{"formula": "clean Ru(0001) surface", "case": "surface Ru atom (bonded to 9 Ru, and to 2 C of the adsorbate; level with the adsorbate-free surface's top heavy atom; one of 3 alike) beside intact adsorbed NiCp2, θ = 0.99 nm⁻²", "xc": "RPBE ΔSCF on r2SCAN+rVV10 geometries", "remark": "its lab check passed, but had no case like this; partly dissociated, with a bond stretched by over 18%", "binding energy of the Ru 3d5/2 photoemission line (zero at the Fermi level, calibrated using one measured line) [eV]": 279.72, "Ru 3d5/2 binding energy shift relative to the substrate peak [eV]": -0.28}
{"formula": "bare θ-TaN(0001), ending in Ta", "case": "Ru atom (bonded to 3 Ta of the surface) of reacted RuO4 (split into Ru (on Ta) and 4 × O (on Ta)), coverage 1.12 per nm²", "xc": "PBEsol ΔSCF on r2SCAN+rVV10 geometries", "remark": "its lab check passed, but had no case like this; the surface is metastable, as it has a lower form; its calibration, in a metal, may not carry over; other products may be lower; less sure for a transition metal in a compound", "binding energy of the Ru 3d5/2 photoemission line (zero at the Fermi level, calibrated using one measured line) [eV]": 279.08}